compound; symmetry; case; theory; remark; surface energy σ [J/m^2]
ScNb3O6; P6322; (0001) surface; DFT-r2SCAN; -; 1.61
CuPt-ordered In0.5Ga0.5As(01-18) slab; -; -; r2SCAN+rVV10; -; 0.73
hexagonal Pt3B(11-21) slab; P6322; -; DFT-r2SCAN; -; 1.54
orthorhombic GeSeCl2(021) slab; Pna21; -; DFT-r2SCAN; -; 0.03
triclinic N2O7S3F6(10-1) slab; P1; -; r2SCAN+rVV10; -; 0.11
monoclinic ordered Na1.5Li0.5SnO3(10-1) slab; C2/m; -; DFT-r2SCAN; -; 0.86
tetragonal Al3PtBa(001) slab; I4mm; -; DFT-r2SCAN; -; 0.99
orthorhombic AgNa4AsSe(211) slab; Imma; -; DFT-r2SCAN; -; 0.45
trigonal CsSiC3(0001) slab; P-3m1; -; DFT-r2SCAN; -; 0.23
tetragonal Ti2CN(110) slab; P4/mmm; -; DFT-r2SCAN; -; 1.56
orthorhombic AgTl3I4(010) slab; Pmmn; -; r2SCAN+rVV10; -; 0.28
trigonal CuReO4 (copper(I) perrhenate); P3121; (10-10) surface; DFT-r2SCAN; perhaps lowered by a distortion; 0.23